{"formula": "substitutional B on the Pd site in amorphous Pd80Si20", "case": "site-averaged", "xc": "r2SCAN meta-GGA", "remark": "not checked against measurements; a learned potential made the glass; only 2 sites gave a value; sites were chosen for an easy hop of the host's atom", "migration barrier into a neighboring Pd vacancy [eV]": 0.95}